DFT results

orthorhombic W2Cr(001) surface (Cmcm, no. 63), 8.7 Å thick film | DFT (r2SCAN) | γ_surf 3.44 J/m2
tetragonal BaPtAl6 (P4/mmm, no. 123), neutral Al monovacancy (5-fold site), relative to the pure elements, supercell of 32 atoms | MACE-MPA-0 (machine-learned potential) | E_f 1.20 eV
monoclinic IrNiAg5 (Cm, no. 8) | r2SCAN+rVV10 | calculated Eg 0.00 eV
SrPdCuGe2 (I-4m2), In substituting for Ge, 1 in 10 | DFT (LDA) | density of electronic states g(E) within roughly 0.4 eV on either side of the Fermi level 0.438 states/eV per atom
CaMgSi2P4 (I-4) | PET-OMat-S (machine-learned potential) (remark: doubtful: the cell is unstable against strain in DFT) | elastic stiffness c11 135.1 GPa | elastic stiffness c12 52.83 GPa | elastic stiffness c13 48.12 GPa | elastic stiffness c33 38.89 GPa | elastic stiffness c44 31.59 GPa
orthorhombic Mg2PtPd3(100) surface (Cmmm, no. 65), 6.0 Å thick film | hybrid DFT (HSE06) (remark: doubtful: it includes the strain energy of another functional's geometry) | γ_surf 1.49 J/m2
tetragonal ZrCo4P2 (P4_2/mnm, no. 136) | BEEF-vdW | density of electronic states g(E) within roughly 0.4 eV on either side of the Fermi level 1.043 states/eV per atom | spin polarization near the Fermi level -12.64 % | largest atomic spin magnetic moment 0.395 μ_B
TiV5Sn2 (P-4m2), Ge substituting for Sn, 1 in 8 | DFT (LDA) | density of electronic states g(E) within roughly 0.4 eV on either side of the Fermi level 1.420 states/eV per atom
A15 Nb3Ge (Pm-3n, no. 223), Fe atom occupying a Nb lattice site, 1/24 substitution | DFT (PBEsol) | ΔE_sub 0.15 eV
orthorhombic BaMnF4(010) surface (Cmc2_1, no. 36), 22.6 Å thick film | HSEsol (remark: not the ground state) | IP 5.65 eV
orthorhombic Pb4S3Se (Cmmm, no. 65), Sn atom occupying a Pb lattice site (next to 5 S and 1 Se), 1/16 substitution | hybrid DFT (HSE06) | calculated widest DOS gap near the Fermi level EF 0.685 eV | calculated HOMO-LUMO gap 0.685 eV
rhombohedral Bi3SbSeTe5 (R3m, no. 160), S atom occupying a Se lattice site, 1/4 substitution | r2SCAN+rVV10 (remark: doubtful: it includes the strain energy of another functional's geometry) | ΔE_sub 0.04 eV